{"compound": "α-cristobalite SiO2(101) surface with 4.9 single silanol groups per nm²", "system": "band of the torsion of OH bonded to Si (one mode per cell) at the reacting site before the step O-HfCl3* + H2Se → O-HfCl2(SeH)* + HCl (earlier: HfCl4 binds at O-H and loses Cl as HCl), 1.6 nm² surface cell", "method": "rev-vdW-DF2", "remark": "such values missed their lab check in r2SCAN+rVV10", "harmonic wavenumber [cm^-1]": 501}